Computed values

PET-OMAD-S (machine-learned potential) gives chalcopyrite CdSiP2 an average volume per atom of 20.9 A^3/atom. revTPSS gives CuScHf (P4/nmm, No. 129) (on the lattice of HfTiCu) an electronic density of states near the Fermi level (within about 0.2 eV) of 0.879 states/eV per atom, a near-E_F spin polarization of -14.14 % and a largest local spin magnetic moment μ_spin of 0.364 μB. DD-r²SCANH predicts that TaHfAlO6 (P42nm, No. 102) (on the lattice of ScHfTaO6) has a calculated smallest direct gap of 5.241 eV. r²SCAN+D3(BJ)-ATM gives NbNa7O6 (R3, No. 146) (remark: without LO-TO splitting) an ω_max(Γ) of 666 cm⁻¹.